Calculated properties

formula & symmetry & case & theory & remark & result \\
\hline
ordered GaTe0.5Se0.5 & - & atomically thin sheet, under an in-plane biaxial strain of -0.5% & DFT (PBEsol) & doubtful & electron affinity (EA) 4.08 eV \\
AuGaSb2Te5 & P-3m1 & +1.5% shear deformation between [0001] and [1-100] & rVV10 & - & average nearest-neighbor distance ⟨d_NN⟩ 3.004 angstrom; minimum first-shell coordination distance d_min of Te 2.916 angstrom; maximum first-shell Te–neighbour separation r_max 3.238 angstrom \\